Simulation summary

monolayer PdSe2 on ZrN(100)
functional: r2SCAN+rVV10
remark: the sheet didn't stay whole
ideal work of separation (unrelaxed): 3.11 J/m2
vertical separation d_z at the interface: 2.70 Å
contact work function: 2.17 eV
change in vacuum level upon adsorption of the 2D material: 2.74 eV

trigonal Ag2F(10-10)/orthorhombic SrN6(001) stack
functional: r2SCAN+rVV10
shortest interatomic distance across the interface: 2.35 Å
interface dipole (ID): -0.958 eV